{"formula": "Ca(SCN)2·4H2O", "sg": "P3221, No. 154", "xc": "r²SCAN+rVV10 shifted to the HSE06 gap", "no(589 nm)": 1.76, "index of refraction for c-polarized light (589 nm)": 1.73}
{"formula": "Tl4SeS", "sg": "C2/m, No. 12", "xc": "r²SCAN+rVV10", "first-neighbor distance r(Tl–S) [Å]": 2.91, "first-neighbor distance r(Tl–Se) [Å]": 3.01}
{"formula": "intermetallic Y2Mg3Cu4", "sg": "C2/m, No. 12", "xc": "r2SCAN", "ε1 at 633 nm": -11, "imaginary part of the dielectric constant at a wavelength of 633 nm": 15}
{"formula": "rubidium potassium osmium oxide RbKOs2O8", "sg": "I-4m2, No. 119", "xc": "r²SCAN shifted to the HSE06 gap", "no(589 nm)": 1.26, "index of refraction for c-polarized light (589 nm)": 1.59}
{"formula": "SrGa3", "sg": "P63/mmc", "xc": "r2SCAN", "average Sr Bader charge [e]": 1.35, "average Ga Bader charge [e]": -0.45}
{"formula": "thiospinel CuTi2S4", "xc": "r2SCAN", "mean local plus induced spin moment per Ti atom [μ_B]": 0.37}
{"formula": "Pu2IBr3", "sg": "C2/m, No. 12", "xc": "r²SCAN+rVV10", "magnetic moment per atom [μ_B/atom]": 0.00}
{"formula": "Rb2HgB9Se9", "sg": "P-1", "xc": "r²SCAN shifted to the HSE06 gap", "refractive index at 589 nm in a direction 40° from the b axis": 2.09, "refractive index at 589 nm in a direction 51° from the b axis": 2.29, "real part of the refractive index at 589 nm with the electric field 37° off the a axis": 2.32}
{"formula": "magnesium chromium plutonium oxide MgCrPuO6", "sg": "P21/c, No. 14", "xc": "r²SCAN shifted to the HSE06 gap", "calculated absorption onset energy minus bandgap [eV]": 0.02, "direct absorption edge (α = 10 μm⁻¹) [eV]": 2.86, "absorption coefficient at 589 nm from direct transitions [per μm]": 0.00, "theoretical maximum power conversion efficiency of a 0.5 μm thick solar cell from direct absorption [%]": 10.9}
{"formula": "lithium copper chromium oxide Li4Cu3CrO8", "sg": "R-3m, No. 166", "xc": "r²SCAN+U", "magnetic moment per atom [μ_B/atom]": 0.00}
{"formula": "potassium sodium copper bromide KNaCuBr4", "sg": "P-1, No. 2", "xc": "HSE06", "calculated band gap Eg [eV]": 1.81}
{"formula": "TaBO4 (tantalum borate)", "sg": "I41/amd, No. 141", "xc": "GW (G0W0@r²SCAN)", "calculated smallest valence-to-conduction band separation at the same k-point [eV]": 5.66, "Z(VBM)": 0.77, "Z(CBM)": 0.81, "calculated Eg^SOC [eV]": 5.62, "calculated smallest direct gap including spin–orbit coupling (SOC) [eV]": 5.66}
{"formula": "cesium gallium oxide Cs3GaO3", "sg": "C2/m, No. 12", "xc": "r2SCAN", "cesium 5p occupation number per atom": 5.9, "occupied Cs 5p band center relative to the valence band maximum [eV]": -7.89, "gallium 4s occupation number per atom": 0.6, "occupied Ga 4s band center relative to the valence band maximum [eV]": -5.23, "gallium 4p occupation number per atom": 0.8, "occupied Ga 4p band center relative to the valence band maximum [eV]": -2.15}
{"formula": "Zn2BeO3", "sg": "Imm2", "xc": "r2SCAN", "average Bader volume of Zn [Å^3]": 10.0, "average Bader volume of Be [Å^3]": 1.5, "average Bader volume of O [Å^3]": 12.7}
{"formula": "tantalum niobium oxide TaNbO5", "sg": "Pnma, No. 62", "xc": "r2SCAN", "electron effective mass m* [m_0]": 0.95}
{"formula": "BaZnGeO4 (barium zinc germanate)", "sg": "P63, No. 173", "xc": "r2SCAN", "abs(CQ) for Ge [MHz]": 8.88, "highest ν_NQR(Ge) [MHz]": 1.46}